We ran ωB97M-V/SMD//B3LYP-D4 on the TS2 structure for aqueous-phase Ge–O scission of Ge(OH)3-OGe(OH)3 (a molecular model of GeO2) by the HF2⁻ anion (no further explicit waters, etchant at 1 mol/L, associative path; at this point: Ge-O breaks and H transfer) (remark: the vibrations don't confirm a saddle) and found that its Wiberg bond order between the central Ge and the leaving O is 0.14, its IAO atomic charge at the Ge centre is 1.79 e and its leaving-oxygen IAO charge is -0.87 e.

When a Si dangling bond (backed by three O) with Sb in place of the Si (charge 0; 3.0 Å into the amorphous SiO2 from the interface; nearest its centre are Sb at 0.0 Å, O at 1.9 Å and O at 1.9 Å) in a stack of SiO2/Si(001) is calculated with PBEsol on HSE06 geometries (remark: atoms' shifts narrowly missed their lab check; one small model of the interface), the defect-induced initial-state ΔEB(Si 2p) for one atom at a distance of 3.5 Å from the defect center is -0.22 eV, the defect-induced O 1s BE shift without final-state effects (one atom 3.6 Å from the defect center, lower signed value of the 2 site types there) is -0.05 eV, the defect-induced O 1s core-level binding energy shift (initial-state approximation, single atom at 3.6 Å from the defect centre, higher-valued of 2 groups there) is 0.07 eV, the mean initial-state O 1s core-electron binding energy shift (ΔCEBE) induced by the defect on 2 atoms lying 3.7 Å from its centre is 0.07 eV, the defect-induced initial-state ΔEB(Si 2p) for one atom at a distance of 3.8 Å from the defect center is 0.02 eV and the defect-induced initial-state ΔEB(O 1s) for one atom at a distance of 3.8 Å from the defect center is -0.12 eV.

When a surface Ti atom (bonded to 5 O, and to Br of the adsorbate; 0.8 Å below the adsorbate-free surface's top heavy atom) beside intact adsorbed HBr on bare TiO2 anatase (101) surface (at a coverage of 0.86/nm²) is calculated with r2SCAN on r2SCAN+rVV10 geometries (remark: at best metastable, as a reacted form is lower), the ground-state Bader charge of Ti is 2.26 e and the Bader charge on core-ionised Ti, counting the hole's positive charge is 2.06 e.

We ran PBE0-D3(BJ)/SMD//B3LYP-D4 on the aqueous cleavage of the Si-Si bond of Si(SiH3)3-SiH3 (a cluster model of silicon) by water (helped by H3PO4) (3 further explicit waters, etchant at 1 mol/L, associative path) (remark: this method missed its lab check) and found that its Gibbs free energy of activation ΔG‡ at 25 °C for the greatest climb from the reactants or any previously reached minimum is 164.9 kJ mol⁻¹ and its log10(k_Eyring/s⁻¹) per bond at 25 °C with 1 mol/L etchant is -16.1.

We ran HSE06 on r2SCAN geometries on the recoil ejection of AlCl(OH2) from the surface of rearranged form of amorphous Al2O3 with OH, then modified (added HCl: 3.6 per nm²) (kick along the outward normal to the group AlCl(OH2) as a whole, which has 3 Al-O bonds to the surface and whose Al lies 1.47 Å below the highest atom, 1.11 nm² cell at 0 K) (remark: not checked against measurements; a learned potential made the glass) and found that its rigid separation energy of neutral AlCl(OH2) from the surface (no atoms relaxed) is 12.06 eV.

When NbN [No. 225] (under uniaxial strain perpendicular to (110), in-plane lattice parameters fixed) is calculated with r2SCAN meta-GGA (remark: in r2SCAN the structure is unstable, or nearly so, even before it's strained), the small-strain constrained modulus is 481 GPa.

We ran r2SCAN meta-GGA on an In atom (bonded to 5 O; 2.84 Å from the defect) at interstitial H (charge +1; as a hydroxyl; nearest metals Zn at 2.4 Å, Zn at 2.4 Å, Zn at 2.7 Å, In at 2.8 Å and Ga at 2.9 Å) in InGaZnO4 in a low-density amorphous state at 5.24 g/cm³ (remark: not checked against measurements; a learned potential made the glass; includes a lasting rearrangement of the glass; without the cell's charged background, about 0.2 eV higher per unit of positive charge; with the core hole its sign may differ) and found that its In 1s XPS binding energy shift (initial-state approximation) referenced to the mean of all In sites in the defect-free film is -0.57 eV and its initial-state In 1s core-level binding energy shift relative to the same atom in the defect-free structure is 0.00 eV.

When a C atom (in C7H10NZr; bonded to 2 H, N and Zr) of the adsorbed product of the step O-Zr(C5H5)(NMe2)2* → O-Zr(C5H5)(NMeCH2)* + HNMe2 (earlier: ZrCp(NMe2)3 binds at O-H and loses NMe2 as HNMe2) on hydroxyl-covered monoclinic ZrO2(-111) with a bridging OH density of 4.5 × 10¹⁴ cm⁻² (at a coverage of 0.75/nm²) is calculated with HSE06 ΔSCF on r2SCAN+rVV10 geometries (remark: its lab check passed, but had no case like this; the product may have lower forms), the C 1s binding energy (referenced to the vacuum level of the adsorbate-free surface, calibrated to one measured line) is 288.06 eV.

When anatase-phase TiO2 in which 1 Al and 1 V replace Ti atoms in a cell of 16 formula units (lowest-energy configuration found, zero stress, space group Pm, axes of the ideal anatase cell with a ≤ b) is calculated with r2SCAN+rVV10 (remark: this method missed its lab check; the cell is polar, so this may be a frozen ferroelectric's response), the soft TO mode frequency for E ∥ a is 45 cm⁻¹, the soft-mode frequency ωs in the b direction is 209 cm⁻¹, the soft-mode frequency (E ∥ c) is 323 cm⁻¹, the soft-mode fraction of the ionic dielectric constant along a is 0.45, the Δε_soft/ε_ion along b is 0.18 and the proportion of the ionic dielectric response along c arising from the soft phonon is 0.13.

When an O atom (bonded to 6 Ti of the surface) of reacted Mo(CO)6 (split into C4MoO4 (on Ti), C (on Ti), O (on Ti) and CO (on Ti)) on clean Ti(0001) surface (at a coverage of 0.84/nm²) is calculated with RPBE ΔSCF on r2SCAN+rVV10 geometries (remark: not checked against measurements; other products may be lower), the O 1s XPS chemical shift (work function of the adsorbate-free surface added) from O bound to C in gas-phase molybdenum hexacarbonyl is -3.44 eV.

When the band of the Hf-O stretch of OH bonded to two Hf (mixed with the bend of OH bonded to two Hf; the higher in wavenumber of 2 such; one mode per cell) at the reacting site after the step O-H* + HfCl4 → O-HfCl3* + HCl on hydroxylated (-111)-oriented monoclinic HfO2 surface with 2.3 × 10¹⁴ terminal and 2.3 × 10¹⁴ bridging OH per cm² (slab model with a cell area of 1.3 nm²) is calculated with DFT (PBEsol) (remark: not checked against measurements; the product may have lower forms; less sure, as it couples to atoms that were held; rough, from few k-points), the absolute IR intensity A per cell (E ∥ surface, both directions summed) is 84 km/mol.

We ran PBEsol on HSE06 geometries on a complex of a La-on-Zr substitution and a W-on-Hf substitution in ordered Hf0.5Zr0.5O2 [No. 7] (polar orthorhombic phase, Hf and Zr in alternate (001) planes, charge -1, spin 1, about C1 symmetry, nucleus: Zr with 7 O at 2.04 to 2.25 Å, 3.43 Å from the atom with the most spin) and found that its spin-up minus spin-down electron count in the atom's Voronoi cell is 0.010 electrons.